DFT results

PBE run on Co3NiB2 in No. 42, (110) surface plane, film thickness 3.6 Å finished: D(E) averaged from about 0.2 eV below to about 0.2 eV above EF = 1.149 states/eV per atom, degree of spin polarisation around EF = -60.99 %, largest atomic spin magnetic moment = 1.442 μ_B
LDA run on Ni3Al4 in No. 12, (001) surface plane, film thickness 13.7 Å finished: D(E) averaged from about 0.2 eV below to about 0.2 eV above EF = 0.508 states/eV per atom
LDA (VWN) run on MnS in Fm-3m, (001) surface, 14.9 Å film (remark: not the ground state) finished: D(E) averaged from about 0.2 eV below to about 0.2 eV above EF = 0.654 states/eV per atom, degree of spin polarisation around EF = -28.31 %, largest atomic spin magnetic moment = 3.877 μ_B
LDA run on Pd, slab cut parallel to the (311) plane, thickness ~10 Å, Fe replacing the outermost Pd atoms finished: D(E) averaged from about 0.2 eV below to about 0.2 eV above EF = 1.214 states/eV per atom, degree of spin polarisation around EF = -44.45 %, largest atomic spin magnetic moment = 3.129 μ_B
LDA run on ZrTi2N3 in No. 71, (010) surface plane, film thickness 6.6 Å finished: D(E) averaged from about 0.2 eV below to about 0.2 eV above EF = 0.374 states/eV per atom
r²SCAN+SOC run on ThB12 in No. 225, (001) surface plane, film thickness 3.8 Å (remark: doubtful) finished: D(E) averaged from about 0.2 eV below to about 0.2 eV above EF = 0.135 states/eV per atom
PBE run on WMoSi4, slab cut parallel to the (010) plane, approximately 8 Å in thickness, {001}-oriented in the parent tetragonal frame, arsenic in place of the outermost silicon (remark: doubtful) finished: D(E) averaged from about 0.2 eV below to about 0.2 eV above EF = 0.782 states/eV per atom
PBEsol run on FeBC in No. 186 finished: D(E) averaged from about 0.2 eV below to about 0.2 eV above EF = 0.455 states/eV per atom, degree of spin polarisation around EF = -26.33 %, largest atomic spin magnetic moment = 2.443 μ_B
PBE run on 4H-Ag in P63/mmc, (0001) surface, 16.7 Å film finished: D(E) averaged from about 0.2 eV below to about 0.2 eV above EF = 0.293 states/eV per atom
r²SCAN run on Sc2Ni2In in No. 127, (100) surface plane, film thickness 3.5 Å (remark: doubtful) finished: D(E) averaged from about 0.2 eV below to about 0.2 eV above EF = 0.739 states/eV per atom
PBEsol run on NiAs-type VP, (10-10) surface plane, film thickness 13.4 Å finished: D(E) averaged from about 0.2 eV below to about 0.2 eV above EF = 0.795 states/eV per atom
r²SCAN run on MgZnSe2 in No. 123, (110) surface plane, film thickness 8.2 Å finished: D(E) averaged from about 0.2 eV below to about 0.2 eV above EF = 0.063 states/eV per atom
PBEsol run on GeSi2C2Sn in No. 156 finished: D(E) averaged from about 0.2 eV below to about 0.2 eV above EF = 0.137 states/eV per atom
MS2 run on B2 CoGa in Pm-3m, (110) surface, 12.2 Å film finished: D(E) averaged from about 0.2 eV below to about 0.2 eV above EF = 0.482 states/eV per atom
PBE+D3(BJ) run on TaAsBr in No. 160, 2D form, 1 ML finished: D(E) averaged from about 0.2 eV below to about 0.2 eV above EF = 1.045 states/eV per atom
PBE run on B2 MgAg, (110) surface plane, film thickness 11.6 Å finished: D(E) averaged from about 0.2 eV below to about 0.2 eV above EF = 0.339 states/eV per atom